DFT results

Crystal & Symmetry & Case & Functional & Remark & Result & measured \\
\hline
cubic Er$_4$HgPd & F$\bar{4}$3m & - & r2SCAN+rVV10 & 4f moments left out & net spin moment 0.00 μB per atom & - \\
tetragonal Ba$_{15}$Cu$_{32}$O$_{32}$Pb & I$\bar{4}$m2 & - & hybrid DFT (HSE06) & - & cell volume per atom 16.6 Å³ per atom & - \\
tetragonal Cu$_3$GeS$_4$ & I$\bar{4}$2m & - & DFT (r2SCAN) & - & elongation of the Wulff shape 1.05; Wulff shape flatness 1; largest {hkl} Wulff area fraction 28 %; Wulff-shape surface energy Σγ_hkl A$_{hkl}$/ΣA_hkl 0.59 J m-2; formation energy E$_f$ of 5 nm NPs -0.346 eV per atom; Wadell sphericity of the Wulff polyhedron 0.96 & - \\
KCuSe4 & P212121 & - & r2SCAN+rVV10 & - & G-modulus 14 GPa; tensile modulus 34 GPa & - \\
Hf2SiC & P63/mmc & no spin & DFT (r2SCAN) & - & D$_{calc}$ 10.67 g/cc; cohesive energy (E$_{coh}$) 7.10 eV per atom; N(E$_F$) 0.34 per eV per atom & - \\
Sc2Si2O7 & P-1 & - & DFT (r2SCAN) & - & D$_{calc}$ 3.34 g/cc; energy above the lowest-energy combination of other phases 63 meV/atom; cohesive energy (E$_{coh}$) 6.77 eV per atom & Sc2Si2O7 (C2/m): density 3.39 g/cm³ \\
tetragonal InNi$_2$Sc$_2$ & P4/mbm & (2 0 1) face, spin polarization neglected & DFT (r2SCAN) & - & surface energy σ 1.37 J m-2 & - \\
cubic MoNi$_{16}$O$_{32}$Ti$_7$ & P$\bar{4}$3m & - & hybrid DFT (HSE06) & - & calculated E$_{gap}$ 2.59 eV & - \\
tetragonal FePt$_2$ & I4/mmm & - & DFT (r2SCAN) & - & maximum atomic magnetic moment μ$_{max}$ 3.34 μB; magnetic polarization J 1.05 T; magnitude of the spin polarisation P at the Fermi energy 41 %; energy of the lowest non-ferromagnetic order relative to the ferromagnetic state 14 meV per magnetic atom & - \\
Sc5SbTe5 & Cm & - & DFT (r2SCAN) & - & γ (most stable face and termination) 0.62 J m-2; work function of the most stable termination of the lowest-energy surface 4.71 eV & - \\
orthorhombic CuNdS$_3$Sr & Pnma & - & r2SCAN, without spin-orbit coupling, over all directions & - & m$_e$* 0.65 m_0 & - \\
tetragonal Sr$_2$SnO$_4$ (strontium orthostannate) & P4$_2$/ncm & (0 0 1) face & the study of adsorption in HSE06 (starting from r2SCAN+rVV10's structures) & - & ΔE$_{ads}$(CO) at the HSE06 level -0.82 eV & - \\